Computed values

Crystal & Theory & Remark & Schottky barrier to the conduction band [eV] & Schottky barrier to the valence band [eV] \\
\hline
P63/mmc Mg(0001) on F-43m ScPtSb(100), fit 3 & r²SCAN+rVV10 with HSE06 band edges & this method failed a lab check: a barrier's change between two metals on one substrate & 0.834 & -0.0569 \\
hexagonal PtSb(10$\bar{1}$0) on top of tetragonal BaWO$_{4}$(001) & r²SCAN+rVV10 with HSE06 band edges & this method failed a lab check: a barrier's change between two metals on one substrate & 2.70 & 3.52 \\
tetragonal TaP(001) on top of orthorhombic Sr$_{2}$Sn(100) & r²SCAN+rVV10 with HSE06 band edges & this method failed a lab check: a barrier's change between two metals on one substrate & -0.0885 & 0.616 \\
TiGe2 on CdS(10-10) & r²SCAN with HSE06 band edges & this method failed a lab check: a barrier's change between two contacts on one III–V crystal; this method failed a lab check: a barrier's change between two nitrides or other such compounds on Si or Ge & 0.225 & 1.94 \\
hexagonal Pd$_{2}$Si(0001) on top of cubic C(111) & r²SCAN+rVV10 with HSE06 band edges & this method failed a lab check: a barrier's change between two metals on one substrate & 4.18 & 1.13 \\
Pm-3m NdCd(111) on P-3m1 TiS2(0001) & r²SCAN+rVV10 with HSE06 band edges & this method failed a lab check: a barrier's change between two metals on one substrate; 4f levels left out & 0.255 & 0.360 \\
Cmcm LaRh(010) on Pm-3m SrTiO3(100) & r²SCAN+rVV10 with HSE06 band edges & this method failed a lab check: a barrier's change between two metals on one substrate & 0.156 & 3.18 \\
cubic TiN(100) on top of trigonal PtS$_{2}$(0001) & r²SCAN+rVV10 with HSE06 band edges & this method failed a lab check: a barrier's change between two metals on one substrate & 0.431 & 0.769 \\
orthorhombic PtSi(100) on top of monoclinic CuNbO$_{3}$(110) & r²SCAN+rVV10 with HSE06 band edges & this method failed a lab check: a barrier's change between two metals on one substrate & 0.633 & 1.61 \\
I4/m Hf5Te4(100) on Fm-3m CaF2(110) & r²SCAN+rVV10 with HSE06 band edges & this method failed a lab check: a barrier's change between two metals on one substrate & 1.93 & 7.56 \\
C2/m Ni3Sn4(001) on Pm-3m PbTiO3(100) & r²SCAN+rVV10 with HSE06 band edges & this method failed a lab check: a barrier's change between two metals on one substrate & 0.258 & 2.45 \\
LaSi2 on GaSb(110) & r²SCAN with HSE06 band edges & this method failed a lab check: a barrier's change between two contacts on one III–V crystal; this method failed a lab check: a barrier's change between two nitrides or other such compounds on Si or Ge & 0.317 & 0.220 \\